Task: estimate the the single-layer tool (HSE06, on r2SCAN+rVV10's structure) result for InGeSe in R-3m.
Answer: HSE06 band gap of the free-standing monolayer 1.53 eV

Q: What does hybrid DFT (HSE06) give for Bi2MgTe4 (bismuth magnesium telluride) in No. 166?
A: The HSE06 band gap of the free-standing monolayer is 1.64 eV.

Q: What does the single-layer tool (HSE06, on r2SCAN+D3's structure) give for 1T-HfS2 in P-3m1 (orbitals: Hf S)?
A: The HSE06 band gap of the free-standing monolayer is 2.15 eV.

Q: What does hybrid DFT (HSE06) give for InGeTe in R-3m?
A: The HSE06 band gap of the free-standing monolayer is 0.64 eV.

Q: What does the single-layer tool (HSE06, on r2SCAN+rVV10's structure) give for 2H-vanadium disulfide in No. 194 (orbitals: S V)?
A: The HSE06 band gap of the free-standing monolayer is 0.91 eV.

Task: estimate the the single-layer tool (HSE06, on r2SCAN+rVV10's structure) result for α-SnSe in Pnma.
Answer: HSE06 band gap of the free-standing monolayer 1.63 eV

Task: estimate the the single-layer tool (HSE06, on r2SCAN+rVV10's structure) result for As2Te2Se in No. 166.
Answer: HSE06 band gap of the free-standing monolayer 1.21 eV

Q: What does the single-layer tool (HSE06, on r2SCAN+D4's structure) give for 1T-ZrSe2 in P-3m1?
A: The HSE06 band gap of the free-standing monolayer is 1.21 eV.

Task: estimate the the single-layer tool (HSE06, on r2SCAN+D4's structure) result for platinum ditelluride (PtTe2) in No. 164 (orbitals: Pt Te).
Answer: HSE06 band gap of the free-standing monolayer 1.06 eV

Task: estimate the the single-layer tool (HSE06, on r2SCAN+D3's structure) result for aluminum monosulfide (AlS) in No. 194 (orbitals: Al S).
Answer: HSE06 band gap of the free-standing monolayer 2.82 eV

Q: What does hybrid DFT (HSE06) give for Ga2AlTe3 (gallium aluminum telluride) in No. 12?
A: The HSE06 band gap of the free-standing monolayer is 2.24 eV.